Computed values

Hf₃TaPt₈ (space group Immm, no. 71)
functional: DFT (r2SCAN)
remark: doubtful: the cell and its end members may not have kept one structure
energy of mixing from HfPt2 and TaPt2 in the I4/mmm structure: -11.30 meV/atom

HfTaPt₄ (space group Cmmm, no. 65)
functional: TM
remark: doubtful: the cell and its end members may not have kept one structure
energy of mixing from HfPt2 and TaPt2 in the I4/mmm structure: -17.49 meV/atom